DFT results

F on C's site next to Ge on Si's site in 4H-SiC in P63mc (4H polytype, charge -1, on the C site with 4 Si at 1.88 to 1.90 Å and the Si site with 4 C at 1.88 to 1.89 Å, atom: Si with 3 C at 1.85 Å and 3 Si at 2.50 to 2.52 Å, 2.5 Å from the defect) was studied in PBEsol ΔSCF on r2SCAN geometries (remark: such values missed their lab check; the frozen core may make Si's shifts 10 to 20% too large), where its silicon 2p core-electron binding energy minus its value at the same site in the defect-free lattice equals -1.34 eV and its Si 2p XPS chemical shift vs. the mean of all silicon sites in the defect-free crystal equals -1.32 eV.
A Si atom (bonded to 4 O at 1.60 to 1.63 Å; 2.9 Å from the defect's centre; 4.3 Å into the amorphous SiO2 from the interface) at an O vacancy (charge +2; 1.9 Å into the amorphous SiO2 from the interface) in a stack of orthorhombic Hf0.5Zr0.5O2(100) on amorphous SiO2 was studied in r2SCAN ΔSCF on HSE06 geometries (remark: atoms' shifts narrowly missed their lab check; one small model of the interface; the alloy is an ordered stand-in; includes a wider rearrangement of the stack; atoms move off their sites; the defect has rebonded away from its first site; the frozen core made Si's shifts 12% too large in test molecules), where its Si 2p chemical shift from the average binding energy in the bulk-like region of the amorphous SiO2 in the absence of the defect equals 0.39 eV.
Within r2SCAN ΔSCF on HSE06 geometries, a Si atom (bonded to 1 H at 1.48 Å and 3 Si at 2.33 to 2.34 Å; bonded to the added H; 1.9 Å into the Si from the interface) at P on Si's site with added H (charge 0; 3.2 Å into the Si from the interface) in a stack of SiO2/Si(001) (remark: atoms' shifts narrowly missed their lab check; one small model of the interface; the frozen core made Si's shifts 12% too large in test molecules) is found to have a Si 2p CLS vs. the same atom with the defect absent of -0.22 eV.
Within HSE06 ΔSCF, a Si atom (bonded to 3 O at 1.66 to 1.70 Å and 1 Si at 2.39 Å; 1.5 Å from the defect's centre; 1.9 Å into the amorphous SiO2 from the interface) at an O vacancy (charge 0; 3.1 Å into the amorphous SiO2 from the interface) in a stack of SiO2 film on (11-20)-oriented 4H-SiC (remark: atoms' shifts narrowly missed their lab check; one small model of the interface; the frozen core made Si's shifts 12% too large in test molecules) is found to have a Si 2p CLS vs. the same atom with the defect absent of -0.61 eV.
Within HSE06 ΔSCF, a Si atom (bonded to 3 Si at 2.32 to 2.36 Å and 1 Ge at 2.40 Å; 3.9 Å from the defect's centre; 6.3 Å into the Si0.75Ge0.25 from the interface) at a Ge vacancy (charge 0; 6.3 Å into the Si0.75Ge0.25 from the interface) in a stack of SiO2/strained-Si0.75Ge0.25(001) (in-plane lattice constant of Si) (remark: atoms' shifts narrowly missed their lab check; one small model of the interface; the alloy is an ordered stand-in; the frozen core made Si's shifts 12% too large in test molecules) is found to have a Si 2p CLS vs. the same atom with the defect absent of -0.23 eV.
Within HSE06 ΔSCF, a Si atom (bonded to 3 O at 1.65 to 1.66 Å and 1 Si at 2.42 Å; 1.4 Å from the defect's centre; 5.2 Å into the amorphous SiO2 from the interface) at an O vacancy (charge 0; 6.2 Å into the amorphous SiO2 from the interface) in a stack of monoclinic HfO2(001) film on an amorphous SiO2 substrate (remark: atoms' shifts narrowly missed their lab check; one small model of the interface; the frozen core made Si's shifts 12% too large in test molecules) is found to have a Si 2p CLS vs. the same atom with the defect absent of -0.67 eV.